First-principles data

formula  system  theory  remark  result
In-Ga-Zn oxide (amorphous, 2:1:3 metal atomic ratio)  O atom (bonded to 1 In, 1 Ga and 2 Zn; to 1 In, 1 Ga and 1 Zn without the defect; 2.69 Å from the defect) at interstitial H (charge -1; as a hydroxyl; nearest metals Ga at 2.3 Å, Zn at 2.6 Å, Ga at 2.6 Å, In at 2.8 Å and In at 2.8 Å)  HSE06 on r2SCAN geometries  such values missed their lab check; a learned potential made the glass; metals trap two of the electrons, and in HSE06 such forms are almost never as stable as charge +1; includes a lasting rearrangement of the glass; the sign means little, as η is near 1  electric quadrupole coupling constant C_Q of the O-17 nucleus 2.69 MHz
distorted, bare (100) slab of cubic TaN  C atom (bonded to H and 2 C, and to Ta of the surface; C-C 1.52 Å, C-surface Ta 2.27 Å) of intact adsorbed Ru(EtCp)2, adsorption density 0.65 nm⁻²  RPBE ΔSCF on r2SCAN+rVV10 geometries  not checked against measurements; the thin slab distorts; the surface is metastable, as it has a lower form; a lower magnetic state wasn't used; partly dissociated, with a bond stretched by over 18%; the slab is probably too thin, so it may be 0.4 eV off; a bond of the surface opens  ΔE<sub>B</sub>(C 1s) after adding the work function Φ of the adsorbate-free surface, relative to C bound to H, 2 C and Ru in gaseous (EtCp)2Ru (1.43, 1.43 and 2.18 Å from its non-H neighbors) -2.90 eV
HF attack on a Si(OH)<sub>3</sub>-Ge(SiH<sub>3</sub>)<sub>3</sub> cluster representing SiGe with Si–Ge bond rupture in aqueous medium  explicit solvation by 3 further H2O, 1 mol dm⁻³ etchant, by an associative mechanism  r2SCAN-D4/SMD//B3LYP-D4  this method missed its lab check  free energy of the pre-reaction complex with respect to the isolated reactants at 25 °C 14.9 kJ/mol; ΔG of TS1 for Si-F bond formation at 25 °C with respect to the separate reactants 51.1 kJ/mol; Gibbs free energy of the first intermediate (adduct) relative to the separated reactants at 25 °C 30.5 kJ/mol; free energy of the second transition state (Si–Ge bond breaking) relative to the isolated reactants at 25 °C 32.1 kJ/mol; second-intermediate free energy referenced to the free reactants (bond broken, entering group bonded to the centre, 25 °C) 5.5 kJ/mol; ΔG(TS3, H transfer) vs. separated reactants at 25 °C 1.9 kJ/mol
splitting of Si(CH<sub>3</sub>)(OH)<sub>2</sub>–OSiH<sub>3</sub> (a cluster mimicking low-k organosilica) at the Si–O bond by H<sub>3</sub>PO<sub>4</sub> under aqueous conditions  explicit solvation by 2 further H2O, 1 mol dm⁻³ etchant, by an associative mechanism  PBE0-D3(BJ)/SMD//B3LYP-D4  this method missed its lab check  Δ‡G at 25 °C (greatest increase from the reactants or any preceding local minimum) 74.6 kJ/mol; log10 of the Eyring rate constant per bond (s⁻¹) at 25 °C and 1 M etchant -0.3
tungsten-doped GeO<sub>2</sub> in the rutile (P42/mnm) structure (W on 4.17% of Ge sites, 1.5×10²¹ W atoms per cm³)  periodic array of neutral dopants, at the undoped r2SCAN lattice, site symmetry mmm  r2SCAN  not checked against measurements; another form is close in energy, and other methods may prefer it  mean stress-free linear lattice strain 0.399 %; strain along the c axis if the cell were allowed to relax 0.623 %; relative linear expansion perpendicular to c expected on cell optimization 0.287 %; dopant lattice expansion coefficient β = (Δa/a)/N 2.68 Å^3; calculated E<sub>g</sub>(strained) − E<sub>g</sub>(unstrained) for the dopant-induced lattice strain alone -0.181 eV
gas-phase ion-pair formation e⁻ + Sb(SiMe3)Cl2 → SbCl2⁻ + SiMe3⁺ + e⁻  -  CCSD(T)//ωB97X-D3(BJ)  not checked against measurements; a ground state's spin is unsure  0 K thermochemical limit for the reaction 6.91 eV
Hf on Ga's site with added H near the interface of amorphous Al2O3 on β-Ga2O3(-201)  2.3 Å deep, β-Ga<sub>2</sub>O<sub>3</sub> side of interface 1  HISS  one site in one model; shallow levels aren't counted; its depth differs with its charge  stable charge across the gap of β-Ga2O3 2 e
gallium zinc oxide (amorphous, 5 Ga per 1 Zn)  O atom (bonded to 3 Ga; 2.60 Å from the defect) at interstitial H (charge -1; as H on metal; nearest metals Ga at 1.5 Å, Ga at 2.5 Å, Ga at 2.8 Å, Ga at 2.9 Å and Ga at 2.9 Å)  r2SCAN  such values missed their lab check; a learned potential made the glass; usually not the lowest form at this charge; includes a lasting rearrangement of the glass  electric quadrupole coupling constant C_Q of the O-17 nucleus 6.40 MHz; electric-field-gradient (EFG) asymmetry η 0.33
metathesis reaction MoOF<sub>4</sub> + Al(C<sub>2</sub>H<sub>5</sub>)<sub>3</sub> → MoO(C<sub>2</sub>H<sub>5</sub>)F<sub>3</sub> + Al(C<sub>2</sub>H<sub>5</sub>)<sub>2</sub>F in the gas phase  -  transition-state theory with Eckart tunneling on ωB97M-V//ωB97X-D3(BJ)  not checked against measurements; overstated, as the saddle lies below the reactants  log10 of the reaction efficiency k/k<sub>coll</sub> at 100 °C in the high-pressure limit 0.0; log10 of the reaction efficiency k/k<sub>coll</sub> at 200 °C in the high-pressure limit -0.1; log10 of the reaction efficiency k/k<sub>coll</sub> at 300 °C in the high-pressure limit -0.7; log10 of the reaction efficiency k/k<sub>coll</sub> at 400 °C in the high-pressure limit -1.3
Ga<sub>2</sub>O<sub>3</sub> in the amorphous phase  O atom (bonded to 3 Ga; 2.87 Å from the defect) at interstitial H (charge -1; as H on metal; nearest metals Ga at 1.5 Å, Ga at 2.5 Å, Ga at 2.8 Å, Ga at 3.0 Å and Ga at 3.2 Å)  HSE06 on r2SCAN geometries  such values missed their lab check; a learned potential made the glass; usually not the lowest form at this charge; includes a lasting rearrangement of the glass; the sign means little, as η is near 1  electric quadrupole coupling constant C_Q of the O-17 nucleus 3.56 MHz
(2×1)-reconstructed Si(100) surface with each dimer atom capped by a single H  band of the Si-H stretch of SiH bonded to three Si (5 modes per cell) at the reacting site before the step Si-H* + MoOCl4 → Si-MoOCl3* + HCl, cell area 1.2 nm²  r2SCAN+rVV10  -  harmonic vibrational frequency of the band's lowest mode 2153 cm^-1; highest harmonic normal-mode frequency within the band 2162 cm^-1; harmonic vibrational wavenumber for light polarised along the surface normal 2161 cm^-1; harmonic frequency for in-plane polarization 2154 cm^-1
the second transition state in the aqueous cleavage of the Al-Sb bond of Al(OH)2(H2O)-SbH2 (a cluster model of AlSb) by water  3 further explicit waters, in pure water, hydrolysis; at this point: H transfer  ωB97M-V/SMD//B3LYP-D4  -  partial charge on the leaving antimony from intrinsic atomic orbital analysis -0.18 e